CsBaCuBr4 [P21/m] / r²SCAN+rVV10 / formation energy: -1.78 eV per atom
Cu2AuF8 (copper gold fluoride) [P-1, No. 2] / r²SCAN+rVV10 / formation energy: -1.53 eV per atom
Fe-Pd-Zn compound Fe6Pd12Zn [R-3, No. 148] / r2SCAN / formation energy: -0.16 eV per atom
Rh-Pt-Bi compound RhPtBi2 [Pm, No. 6] / r2SCAN / formation energy: -0.14 eV per atom